Calculated properties

Formula & Symmetry & Case & Theory & Remark & Distance from the K atom to its nearest neighbour, N (charge 0) [Å] \\
\hline
YAl3N4 & Cm & interstitial K, an ordered alloy & r2SCAN meta-GGA & this charge state isn't settled & 2.42 \\